Calculated properties

Q: What does DFT-PBEsol give for a (001) slab of TaW3Mo8 (Immm) (d_slab = 9.4 Å)?
A: The D(E) averaged from about 0.2 eV below to about 0.2 eV above EF is 1.073 states/eV per atom.

Q: What does WC give for VCu2 (I4/mmm)?
A: The D(E) averaged from about 0.2 eV below to about 0.2 eV above EF is 0.855 states/eV per atom and the mean Fermi speed is 3.966 10⁵ m/s.

Task: estimate the mBEEF result for a (001) slab of Pd8AuZn2 (C2/m) (d_slab = 11.8 Å).
Answer: D(E) averaged from about 0.2 eV below to about 0.2 eV above EF 0.800 states/eV per atom

Task: estimate the DFT-HSE06 result for MoCoNi2 (Cmcm).
Answer: D(E) averaged from about 0.2 eV below to about 0.2 eV above EF 0.516 states/eV per atom

Q: What does r2SCAN+rVV10 give for the (010) surface of Zr2Ta2MoC5 (Imm2) (4.5 Å film) (remark: doubtful)?
A: The D(E) averaged from about 0.2 eV below to about 0.2 eV above EF is 0.311 states/eV per atom.

Q: What does DFT-HSE06 give for a (001) film of ZrWSi (about 8 Å thick (on the ordered crystal's own axes))?
A: The D(E) averaged from about 0.2 eV below to about 0.2 eV above EF is 0.398 states/eV per atom.

Q: What does DFT-PBEsol give for SrMgZn2Ge2 (P-3m1)?
A: The D(E) averaged from about 0.2 eV below to about 0.2 eV above EF is 0.211 states/eV per atom, the VRH shear modulus G is 28.76 GPa, the Hill-averaged Young's modulus is 73.62 GPa, the C11 is 123.0 GPa, the C12 is 44.50 GPa and the C13 is 36.21 GPa.

Task: estimate the HISS result for a (010) slab of ZrTi5C6 (C2/m) (d_slab = 13.9 Å).
Answer: D(E) averaged from about 0.2 eV below to about 0.2 eV above EF 0.188 states/eV per atom

Task: estimate the WC result for a (101) slab of Ta2Al (I4/mcm) (d_slab = 13.9 Å).
Answer: D(E) averaged from about 0.2 eV below to about 0.2 eV above EF 0.794 states/eV per atom

Q: What does DFT-HSE06 give for a (110) slab of Cr4Al (I4/m) (d_slab = 13.6 Å)?
A: The D(E) averaged from about 0.2 eV below to about 0.2 eV above EF is 0.357 states/eV per atom.

Q: What does DFT-HSE06 give for the (001) surface of Ti5O2 (C2/c) (8.0 Å film)?
A: The D(E) averaged from about 0.2 eV below to about 0.2 eV above EF is 0.439 states/eV per atom.

Q: What does DFT-r2SCAN give for a (110) slab of Ta2MoFe (Fm-3m) (d_slab = 4.4 Å)?
A: The D(E) averaged from about 0.2 eV below to about 0.2 eV above EF is 0.952 states/eV per atom.

Task: estimate the DFT-PBEsol result for a thin film exposing the (100) face of BaCoNiP2 (approx. thickness 8 Å, Ca instead of the outermost Ba).
Answer: D(E) averaged from about 0.2 eV below to about 0.2 eV above EF 0.618 states/eV per atom

Q: What does AM05 give for a (10-10) slab of CoNiAs (P-62m) (d_slab = 15.6 Å)?
A: The D(E) averaged from about 0.2 eV below to about 0.2 eV above EF is 0.921 states/eV per atom.

Task: estimate the DFT (LDA) result for the (11-20) surface of CaScB4 (P6/mmm) (6.3 Å film).
Answer: D(E) averaged from about 0.2 eV below to about 0.2 eV above EF 0.264 states/eV per atom

Q: What does vdW-DF2 give for the (100) surface of Co4Ni3 (Immm) (4.9 Å film)?
A: The D(E) averaged from about 0.2 eV below to about 0.2 eV above EF is 1.265 states/eV per atom, the degree of spin polarisation around EF is -74.40 % and the max. atomic spin moment ms is 1.797 μB.